compound; case; method; remark; log10 of the uptake rate ratio of Cu(111) to SiOCH at 150 °C; log10 of the uptake rate ratio of Cu(111) to SiOCH at 250 °C
bare Cu(111) versus methylated amorphous SiO2 (a model of SiOCH), with 2.8 Si-CH3 and 1.4 OH per nm²; "initial uptake of bis(cyclopentadienyl)ruthenium after the inhibitor butanethiol (100 Pa; a full layer wherever it stays), precursor at 10 Pa"; transition-state theory on r²SCAN+rVV10 (no better than guessing on published processes); "this method missed its lab check on sticking probabilities; first steps on ideal surfaces, not a film's selectivity; one patch of a glass that a learned potential made; the slab may have a lower form; this approach missed its lab check on selectivity; uptake on Cu(111) is rough; uptake on SiOCH may be too low"; -32.4; -27.0